First-principles data

compound & space group & case & theory & remark & result \\
\hline
SnSSe & - & free-standing 2D crystal, in-plane uniaxial ε = -1.5%, ⊥ shortest lattice translation & CHGNet 0.3.0 (machine-learned potential) & - & energy relative to the unstrained cell 0.591 meV/atom; uniaxial stress, positive in tension -0.284 N/m \\
Sn5MgO6 & #99 & under biaxial strain of +0.8% in the (001) plane & PBE+D3(BJ) & - & volume 17.5 Å³ per atom \\
SnMoSe4 & - & free-standing 2D crystal, in-plane uniaxial ε = +1.6%, ⊥ shortest lattice translation & RPBE & - & density of states within about 0.2 eV of the Fermi level 0.326 states/eV per atom \\
Mg2Zn2SSe3 & Pm & - & r²SCAN & - & density 3.946 g/cm³; mean distance to the nearest neighbour 2.427 Å; lattice constant a 6.617 Å; lattice constant b 4.057 Å; lattice constant c 7.028 Å; β of the conventional cell 90.04 ° \\
Pt3Cu & #47 & uniaxial strain ε = -1.2% along [001] & SCAN & - & density of states within about 0.2 eV of the Fermi level 1.230 states/eV per atom; mean Fermi velocity 2.963 10⁵ m/s \\
TiSiC2 & #160 & uniaxial strain ε = -1.6% along [0001] & GGA-PBE & - & calculated smallest direct gap 1.427 eV \\
ordered Cs0.5Li0.5TaO3 & #25 & - & SevenNet-0+D3(BJ) (machine-learned potential) & doubtful: it relaxed to a cell whose proportions differ from the given one's by over 8% & bulk modulus 32 GPa \\
SrSi6N8 & #44 & uniaxial strain ε = -3% along [001] & GGA-PBEsol & - & calculated smallest direct gap 3.592 eV \\
H2HgSiO4 & #6 & - & GGA-PBEsol & - & formation energy -1.44 eV per atom \\
ScInGa2O6 & R3 & -1% biaxial strain in the (0001) plane & PET-OMAD-S (machine-learned potential) & - & volume 10.7 Å³ per atom \\
NiW3 & #225 & in the TaW3 lattice & GGA-PBEsol & - & mean distance to the nearest neighbour 2.754 Å; mean distance from the Ni site to its 8 nearest neighbours 2.754 Å \\
ordered PtGe0.25Si0.75 & #6 & under biaxial strain of +1.2% in the (100) plane & LDA & - & density of states within about 0.2 eV of the Fermi level 0.260 states/eV per atom \\